TM predicts that Ni₂RhCa₂ in Immm has a computed band-gap energy of 0.0 eV.
BEEF-vdW gives YScMg in I4mm a volume of 26 Å³ per atom.
SG4 gives Mg5S4Te in I-4m2 (+2% biaxial strain in the (001) plane) a volume of 24 Å³ per atom.
HSE06 predicts that 4H hexagonal Ag (uniaxial strain ε = +2.4% along [11-20]) has a computed band-gap energy of 0.0 eV. In the lab, unstrained Ag (phase not stated) shows a band gap of 0 eV (a metal, no gap).
MACE-MPA-0 (machine-learned potential) predicts that Pt₃Pd₅Si₄ in I-42m has a bulk modulus B of 157 GPa.
MACE-MPA-0 (machine-learned potential) gives NiCaSi₂ in P6₃/mmc a min. optical phonon freq. at Γ (imag. as negative) of 77.59 cm^-1.
r2SCAN predicts that TlKSSe in I2₁2₁2₁ (remark: doubtful) has a static k value of 15.
rev-vdW-DF2 gives PtSSe in C2/m ((100) biaxial strain, ε = +2.4%) a volume of 22 Å³ per atom.